DFT results

According to DFT-PBEsol, the (101) surface of Na4SnSe4 in P-421c (10.8 Å film) has an E_surf of 0.3 J/m^2.
According to DFT-r2SCAN, the NaScGe2O6(001) surface in C2/c (thickness t = 10.7 Å) has an E_vac − E_VBM of 6.2 eV.
According to DFT-PBEsol, the IrNi4Zn5(110) surface in P4/mmm (thickness t = 4.1 Å) (remark: doubtful) has an average DOS within approximately ±0.2 eV of the Fermi level of 0.620 states/eV per atom.
At the DFT-HSE06 level, a Ga substitutional on B in SrIr2B2 in Fddd (1 of 12 replaced) shows a substitution energy E_sub of 0.9 eV.
At the SevenNet-l3i5 (machine-learned potential) level, Rh3Cu4Ni in Cmmm shows a transverse acoustic velocity vT in polycrystalline form of 2.171 km/s and a Debye temperature ΘD from the average sound velocity of 311.9 K.
At the MACE-MPA-0 (machine-learned potential) level, Cr2Fe4AlGa in P-4m2 shows a volume of 12 Å³/atom.
According to DFT-HSE06, a Ta substitutional on Sc (4-fold site) in Sc5Co2Te in Fmmm (1 of 20 replaced) has a substitution energy E_sub of 0.1 eV.
According to DFT-PBEsol, the Mg4IrPtAl2(11-20) surface in P-6m2 (thickness t = 10.8 Å) has an E_surf of 1.4 J/m^2.